Simulation summary

- heavily doped Ge (Fd-3m) with Sb substituting for 0.463% of the host atoms (2.0×10²⁰ cm⁻³), ordered doping, neutral -43m-symmetry centers, lattice parameters constrained to those of the undoped r2SCAN crystal: DFT-r2SCAN (remark: not checked against measurements) average bond length around Sb 2.634 Å, displacement Δr of Sb relative to the host lattice site 0.00 Å, ⟨dNN⟩ of the replaced atom in the pure host 2.458 Å
- SiGe (F-43m) with Sb replacing 1.56% of the Ge atoms (3.7×10²⁰ cm⁻³), ordered alloy, periodic neutral dopants on -43m-symmetry sites, pristine r2SCAN cell: DFT-r2SCAN (remark: not checked against measurements) average bond length around Sb 2.571 Å, displacement Δr of Sb relative to the host lattice site 0.00 Å, ⟨dNN⟩ of the replaced atom in the pure host 2.402 Å
- Si3Ge (P-4m2) with Sb on 6.25% of the Ge sites (7.5×10²⁰ cm⁻³), ordered alloy, periodic array of neutral dopants, at the undoped r2SCAN lattice, site symmetry -42m: DFT-r2SCAN (remark: not checked against measurements) average bond length around Sb 2.566 Å, displacement Δr of Sb relative to the host lattice site 0.00 Å, ⟨dNN⟩ of the replaced atom in the pure host 2.396 Å
- zinc-blende SiC (3C, F-43m) containing 4.5×10²⁰ Sb atoms/cm³ in place of 0.926% of the C atoms, ordered doping, neutral -43m-symmetry centers, lattice parameters constrained to those of the undoped r2SCAN crystal: DFT-r2SCAN (remark: not checked against measurements) average bond length around Sb 2.313 Å, displacement Δr of Sb relative to the host lattice site 0.00 Å, ⟨dNN⟩ of the replaced atom in the pure host 1.887 Å
- Sb-doped InGaZnO4 (R3m, 6.25% of In sites, 7.7×10²⁰ cm⁻³), crystal with Ga and Zn in separate layers, periodic array of neutral dopants, at the undoped r2SCAN lattice, site symmetry 3m: DFT-r2SCAN (remark: not checked against measurements) average bond length around Sb 2.251 Å, d_min(Sb–NN) 2.203 Å, longest bond length around Sb 2.299 Å, displacement Δr of Sb relative to the host lattice site 0.14 Å, ⟨dNN⟩ of the replaced atom in the pure host 2.188 Å
- In2O3 (Ia-3) with Sb on 3.12% of the In sites (9.5×10²⁰ cm⁻³), periodic array of neutral dopants, site beside 6 O, at the undoped r2SCAN lattice, site symmetry -3: DFT-r2SCAN (remark: not checked against measurements; another form is close in energy, and other methods may prefer it) average bond length around Sb 2.057 Å, displacement Δr of Sb relative to the host lattice site 0.00 Å, ⟨dNN⟩ of the replaced atom in the pure host 2.183 Å, average relative change in lattice parameter for an unconstrained cell 0.230 %, dopant-induced linear strain normalized to dopant density 2.41 Å^3, calculated strain-only band gap change ΔEg on doping -0.039 eV
- heavily doped Ge (Fd-3m) with Sb substituting for 1.56% of the host atoms (6.8×10²⁰ cm⁻³), ordered doping, neutral -43m-symmetry centers, lattice parameters constrained to those of the undoped r2SCAN crystal: DFT-r2SCAN (remark: not checked against measurements) average bond length around Sb 2.631 Å, displacement Δr of Sb relative to the host lattice site 0.00 Å, ⟨dNN⟩ of the replaced atom in the pure host 2.458 Å